Calculated properties

polar orthorhombic (Pca21) Hf0.5Zr0.5O2 with Se on 3.12% of the anion sites (σ = 0, single SQS configuration, Hf<sub>16</sub>Zr<sub>16</sub>O<sub>62</sub>Se<sub>2</sub>) was studied in r2SCAN (remark: not checked against measurements), where its VRH bulk modulus equals 199 GPa and its modulus of rigidity (Hill average) equals 94 GPa.

Within HSE06, a Si atom (bonded to 1 H at 1.51 Å and 4 O at 1.71 to 1.74 Å; bonded to the added H; 3.2 Å into the amorphous SiO2 from the interface) at interstitial H (charge -1; 4.3 Å into the amorphous SiO2 from the interface) in a stack of SiO2 on Si0.75Ge0.25(001) strained to Si (remark: one small model of the interface; the alloy is an ordered stand-in) is found to have an IAO partial charge on Si in the ground state of 1.54 e.

the gas-phase reaction WOF4 → WOF3 + F was studied in a collision-limit estimate on r2SCAN-D4//PBE0-D3(BJ) (remark: not checked against measurements), where its log10 k<sub>∞</sub> (s⁻¹), upper bound, 200 °C equals -42.5, its log10 k<sub>∞</sub> (s⁻¹), upper bound, 300 °C equals -31.9 and its log10 k<sub>∞</sub> (s⁻¹), upper bound, 400 °C equals -24.4.

Within HSE06, a stack of monoclinic HfO2(001) between TaN(001) electrodes (remark: one small model of the interface) is found to have a Bader charge transfer to the electrode per interface area, in electrons gained of -1.43 per nm².

one Mo atom on free-standing graphene with a six-atom hole (one ring) whose 6 rim atoms each carry one F was studied in r2SCAN+rVV10 (remark: this method missed its lab check; the highest hop lies on one face, not in the crossing), where its relative energy of the permeation transition state (reference: isolated atom) equals 0.32 eV, its E<sub>TS</sub> for penetration vs. bulk Mo equals 6.31 eV and its relative energy of the pass-through transition state (zero: adatom on pristine sheet) equals 0.61 eV.

interstitial F in amorphous InGaZnO4 (cooled at 270 K/ps) (at a site where it rests at charge -1 as a fluoride ion, with F bonded to Zn at 2.21 Å, In at 2.21 Å, In at 2.28 Å, Fermi level at the conduction band minimum, against ½F2) was studied in HSE06 (remark: a learned potential made the glass; not checked against measurements; one site in one model), where its formation energy of the defect in the -1 charge state equals -3.20 eV.

In on Ge's site in diamond-cubic Ge (Fd-3m) (charge -1, no free-carrier scattering, 1e20 defects/cm³) was studied in PBEsol (partly with r2SCAN force constants) + T-matrix and Boltzmann transport (remark: the same calculation in r2SCAN missed its lab check on dopants that give free carriers; the host's gap nearly or wholly closes in this functional), where its average mass-only phonon-defect scattering rate at 0.5 THz equals 0.0049 ns⁻¹, its average mass-only phonon-defect scattering rate at 1 THz equals 0.10 ns⁻¹, its average mass-only phonon-defect scattering rate at 1.5 THz equals 1.3 ns⁻¹, its average mass-only phonon-defect scattering rate at 2 THz equals 9.6 ns⁻¹, its average mass-only phonon-defect scattering rate at 3 THz equals 6.6 ns⁻¹ and its average mass-only phonon-defect scattering rate at 4 THz equals 2.5 ns⁻¹.

HfF<sub>3</sub>(PH<sub>3</sub>)⁺ formation from gas-phase HfF<sub>4</sub>(PH<sub>3</sub>) (e⁻ + HfF<sub>4</sub>(PH<sub>3</sub>) → HfF<sub>3</sub>(PH<sub>3</sub>)⁺ + F + 2e⁻) was studied in ωB97M-V//ωB97X-D3(BJ) (remark: not checked against measurements), where its thermochemical threshold at 0 K equals 13.04 eV.